TaV2Ga [P4/mmm] by DFT (r2SCAN) -> density of states within about 0.4 eV of the Fermi level 0.792 states/eV per atom
HfZr$_2$MoC$_4$ [R3m], neutral Zr-on-Hf antisite (Zr$_{\mathrm{Hf}}$), 32-atom cell by DFT (PBEsol) (remark: doubtful: the cells may differ in a second way, such as a distortion that only some of them made, so their differences needn't come from the stated change) -> density of states within about 0.4 eV of the Fermi level 0.266 states/eV per atom
delafossite PdCoO$_2$, Ti atom occupying a Co lattice site (Ti$_{\mathrm{Co}}$), 1 in 7 by DFT-LDA (remark: doubtful) -> density of states within about 0.4 eV of the Fermi level 0.427 states/eV per atom
Rh2Pt9Au [P4/mmm], neutral N interstitial, 24-atom cell by r2SCAN-L -> density of states within about 0.4 eV of the Fermi level 1.291 states/eV per atom
WVO4 [I41md], N substituting for O (next to 2 V and 1 W), 4.17% N by hybrid DFT (HSE06) -> density of states within about 0.4 eV of the Fermi level 0.254 states/eV per atom
MgMnPd$_6$ [I4mm] by HSE12s -> density of states within about 0.4 eV of the Fermi level 0.417 states/eV per atom, spin polarisation near the Fermi level -46.13 %, largest spin moment on one atom 4.578 μB
Sr$_2$Rh$_4$Sn$_3$Sb [P$\bar{4}$m2], neutral Sb-on-Rh antisite (Sb$_{\mathrm{Rh}}$) (site 2 of 3), 30-atom cell by DFT (PBEsol) -> density of states within about 0.4 eV of the Fermi level 0.536 states/eV per atom
LaZrNi$_4$Ga$_2$ [P$\bar{6}$m2], Sn atom occupying a Ga lattice site (Sn$_{\mathrm{Ga}}$), 1 in 8 by hybrid DFT (HSE06) -> density of states within about 0.4 eV of the Fermi level 0.521 states/eV per atom